gas-phase ion-pair formation e⁻ + AlMe2(NHMe) → AlMe2⁻ + NHMe⁺ (rearranged) + e⁻; r²SCAN-D4//ωB97X-D3(BJ) (remark: not checked against measurements); minimum energy thermochemically required for the reaction at 0 K: 9.54 eV
gas-phase ion-pair formation e⁻ + IrCp(PF3) → Ir(PF3)⁺ + Cp⁻ + e⁻; B2GP-PLYP-D3(BJ)//ωB97X-D3(BJ) (remark: not checked against measurements; a ground state's spin is unsure); minimum energy thermochemically required for the reaction at 0 K: 9.92 eV
gas-phase ion-pair formation e⁻ + BMe2(iPr) → BMe2⁺ + iPr⁻ + e⁻; r²SCAN-D4//ωB97X-D3(BJ) (remark: not checked against measurements); minimum energy thermochemically required for the reaction at 0 K: 10.21 eV
ion-pair production in the gas phase (e + WBr5 → WBr4⁺ + Br⁻ + e); ωB97M-V//ωB97X-D3(BJ) (remark: not checked against measurements); minimum energy thermochemically required for the reaction at 0 K: 6.58 eV
Br⁺ fragment ion production via e⁻ + CoBr(CO)2 → Co(CO)2 + Br⁺ + 2e⁻ in the gas phase; r²SCAN-D4//ωB97X-D3(BJ) (remark: not checked against measurements; the double hybrid and the other functionals disagree); minimum energy thermochemically required for the reaction at 0 K: 15.19 eV
gas-phase dissociative electron attachment e⁻ + TeMe(SiH3) → Te(SiH3)⁻ + CH3; CCSD(T)//ωB97X-D3(BJ) (remark: not checked against measurements); minimum energy thermochemically required for the reaction at 0 K: -0.20 eV
gas-phase dissociative electron attachment e⁻ + GeCl2(OMe) → GeCl2⁻ + OCH3; B2GP-PLYP-D3(BJ)//ωB97X-D3(BJ) (remark: not checked against measurements); minimum energy thermochemically required for the reaction at 0 K: 0.32 eV
the gas-phase ion-pair formation e⁻ + SiH2(NMe2) → SiH(NMe2)⁺ + H⁻ + e⁻; CCSD(T)//ωB97X-D3(BJ) (remark: not checked against measurements); minimum energy thermochemically required for the reaction at 0 K: 9.46 eV
gas-phase ion-pair formation e⁻ + La(vinyl)Cl2 → La(vinyl)Cl⁺ + Cl⁻ + e⁻; B2GP-PLYP-D3(BJ)//ωB97X-D3(BJ) (remark: not checked against measurements); minimum energy thermochemically required for the reaction at 0 K: 7.24 eV
La(SH)⁻ + SH channel of dissociative attachment to La(SH)2 in the gas phase; ωB97M-V//ωB97X-D3(BJ) (remark: not checked against measurements); minimum energy thermochemically required for the reaction at 0 K: 2.92 eV
gas-phase negative ion formation via e⁻ + CF2ICF2I → CF2ICFI + F⁻, parent molecule: tetrafluoro-1,2-diiodoethane; ωB97M-V//ωB97X-D3(BJ) (remark: not checked against measurements); minimum energy thermochemically required for the reaction at 0 K: 1.51 eV
gas-phase dissociative electron attachment e⁻ + TeCl(OMe) → Te(OMe)⁻ + Cl; r²SCAN-D4//ωB97X-D3(BJ) (remark: not checked against measurements); minimum energy thermochemically required for the reaction at 0 K: 0.95 eV